First-principles data

zinc blende BN, N_i, charge +1, spin 1, about D2d symmetry, nucleus: B with 4 N at 1.55 to 1.56 Å, 6.04 Å from the atom with the most spin, mean of 8 alike; HSE06; ¹¹B nuclear quadrupole coupling eQV_zz/h 0.06 MHz; N↑ − N↓ in the atom's Voronoi cell 0.001 electrons; atomic p spin population ρp (PAW sphere) 0.001 electrons